Simulation summary

DFT (PBEsol) predicts that Sr3NF3 (P2_1/m, no. 11) has an enthalpy of formation of -2.76 eV/atom. r²SCAN+rVV10 gives V2MoCo9 (P-3m1) an enthalpy of formation of 0.05 eV/atom. HSE06 hybrid DFT predicts that LaTiAlGe2 (I-4m2, no. 119) (remark: doubtful: it includes the strain energy of another functional's geometry) has an enthalpy of formation of -0.68 eV/atom. r²SCAN+rVV10 predicts that ZrVNiSi3 (Amm2, no. 38) (remark: doubtful: it includes the strain energy of another functional's geometry) has an enthalpy of formation of -0.49 eV/atom. HSE06 hybrid DFT predicts that Ti3In (I4/mmm, no. 139) (remark: doubtful: it includes the strain energy of another functional's geometry) has an enthalpy of formation of -0.15 eV/atom. DFT-LDA predicts that ZrTaHf2 (Fm-3m, no. 225) has an enthalpy of formation of 0.14 eV/atom. PBEsol+D3(BJ) gives ordered In0.25Ga0.75P (R3m, no. 160) (remark: doubtful: it includes the strain energy of another functional's geometry) an enthalpy of formation of -0.28 eV/atom. r²SCAN+SOC gives ordered InP0.25As0.25Sb0.5 (Amm2, no. 38) an enthalpy of formation of -0.28 eV/atom.